crystal & space group & theory & remark & magnetization M [μB/atom] \\
\hline
YCo2Cu3 & P6/mmm & r2SCAN & the magnetic order is undecided & 0.45 \\
ZnMnCrTe3 & P3m1 & r2SCAN+rVV10 & - & 0.73 \\
orthorhombic silver orthovanadate & Pnma & r2SCAN & - & 0.00 \\
Pd5As3 & Cmc21 & r2SCAN+rVV10 & - & 0.00 \\